DFT results

formula & symmetry & case & theory & remark & result \\
\hline
Ga$_{4}$O$_{8}$Sn & C2/m & - & PBEsol & - & computed minimum vertical band gap 2.132 eV \\
S$_{2}$Se$_{2}$SnZr & P3m1 & uniaxial [1$\bar{1}$00] strain of +2%, laterally clamped & PBE+D3(BJ) & - & directionally averaged hole effective mass (harmonic mean) 0.558 m₀; strain-induced change in total energy 3.329 meV per atom; axial stress under uniaxial loading (tensile positive) 2.284 GPa \\
YMn6Sn6 & P6/mmm & on the lattice of ZrMn6Sn6 & PBEsol & doubtful: the average over energy may be far from the value at the Fermi level itself, and can even change the other way & density of electronic states g(E) within roughly 0.4 eV on either side of the Fermi level 0.556 states/eV per atom; spin polarization near the Fermi level -7.07 % \\
CoFeNi & Imm2 & uniaxial strain ∥ [010]: +0.5% & PBEsol & - & maximum first-shell bond length around iron 2.485 Å; mean lateral strain ε$_{lat}$ -0.192 % \\